First-principles data

Calculations on ReBa2NaN4 (P2_1/m) with DFT-r2SCAN yield an average QTAIM charge of Na of 0.85 e, an average QTAIM charge of Ba of 1.46 e, an average QTAIM charge of Re of 2.17 e and an average QTAIM charge of N of -1.48 e. Calculations on Pd5YAs (P4/mmm) with DFT-r2SCAN yield an Y 4d orbital occupancy per atom of 1.9, an Y 4d-band center vs. E_F (occupied states) of -3.18 eV, a Pd 4d orbital occupancy per atom of 9.3, a Pd 4d-band center vs. E_F (occupied states) of -3.27 eV, an As 4s orbital occupancy per atom of 1.6 and an As 4s-band center vs. E_F (occupied states) of -12.40 eV. With r2SCAN+U+rVV10, we obtain for VBaLiCl6 (P312) a shortest V–Cl distance of 2.40 Å, a shortest Li–Cl distance of 2.54 Å and a shortest Ba–Cl distance of 3.05 Å. Calculations on NiFeBaP2 (I-4m2) with DFT-r2SCAN yield a compression modulus of 76 GPa. With DFT-HSE06, we obtain for C8H6Br2HgN4 (P2_1/c) a computed smallest direct band-gap energy E_g,dir of 3.17 eV, a computed band gap with SOC of 3.09 eV and a computed SOC-corrected minimum direct gap of 3.13 eV. Calculations on In3Sr3Ba (R-3m) with DFT-r2SCAN yield a bare plasma frequency ω_pl of 2.95 eV, a √⟨v_F²⟩ of 4.12 ×10⁵ m/s, a ρ·λ of 25.8 ×10⁻¹⁶ Ω m², a plasma frequency along the direction where it is lowest of 2.90 eV, an ω_p,max of 3.05 eV and a product of resistivity and electron mean free path along the most favourable axis of 24.1 ×10⁻¹⁶ Ω m². Calculations on Nb2ZnEu3O9 (P-3m1) with DFT-r2SCAN yield a mean Bader atomic volume of europium of 17.7 Å3, a mean Bader atomic volume of zinc of 7.9 Å3, a mean Bader atomic volume of niobium of 8.7 Å3 and a mean Bader atomic volume of oxygen of 12.7 Å3. Calculations on Ga2BaTe4 (Cccm) with r2SCAN+rVV10 yield an electron effective mass of 0.26 m₀. With r2SCAN+rVV10, we obtain for MgAsS2Br (C2/m) an enthalpy of formation of -0.92 eV atom⁻¹. With r2SCAN+rVV10, we obtain for europium oxybromide (P4/nmm) an imaginary part of the interband dielectric function at 0.5 eV of 5.3, an imaginary part of the interband dielectric function at 0.75 eV of 3.7, an imaginary part of the interband dielectric function at 1 eV of 2.2, an imaginary part of the interband dielectric function at 1.25 eV of 1.3, an imaginary part of the interband dielectric function at 1.5 eV of 1.1 and an imaginary part of the interband dielectric function at 2 eV of 0.81. With DFT-r2SCAN, we obtain for BaIrIn3 (Pnma) an electric field gradient (EFG) V_zz at barium nuclei of 9.30 ×10²¹ V/m², an EFG asymmetry parameter η at the Ba site of 0.16, a Ba NQCC (absolute value) of 53.1 MHz and a highest ν_NQR(Ba) of 26.6 MHz. With DFT-r2SCAN, we obtain for Al4Cu2Fe (R-3m) a cell volume per atom of 13.8 Å³ per atom. With DFT-r2SCAN, we obtain for Ti3Mo2Si3 (Amm2) a mean Bader atomic volume of titanium of 10.1 Å3, a mean Bader atomic volume of molybdenum of 17.6 Å3 and a mean Bader atomic volume of silicon of 17.5 Å3. With r2SCAN+rVV10, we obtain for tsumoite (bismuth monotelluride) an average QTAIM charge of Bi of 0.53 e and an average QTAIM charge of Te of -0.53 e. Calculations on C12H26Br2CaN6O8 (P-1) with DFT-r2SCAN yield a r2SCAN-calculated gap in the absence of spin-orbit effects of 4.63 eV. With DFT-r2SCAN, we obtain for Al2CoSc (Cmcm) an average imaginary part of the interband relative permittivity (800–2500 nm) of 31.